Simulation summary

DFT (r2SCAN) gives rhombohedral Ac2AsSe in R-3m, #166 a calculated electronic band gap of 0.00 eV.
hybrid DFT (HSE06) gives orthorhombic MgHf2O5 in Cmcm, #63 a calculated electronic band gap of 6.45 eV.
hybrid DFT (HSE06) gives triclinic Ba2Pb6La4V5S22 in P-1, #2 a calculated electronic band gap of 0.74 eV.
DFT (r2SCAN) predicts that rhombohedral IrPd6Pt18Cu7 in R32, #155 has a calculated electronic band gap of 0.00 eV.